DFT results

clean Ru(0001), tetrakis(dimethylamido)hafnium adsorbed on a full inhibitor layer of trimethylamine (bound by NMe3 → C3H8N* + ½ H2; 3.2 per nm²), less one molecule per cell,, 1.57 nm² cell; optB88-vdW//r2SCAN+rVV10 (remark: not checked against measurements); non-dissociative adsorption energy (negative if bound): -1.18 eV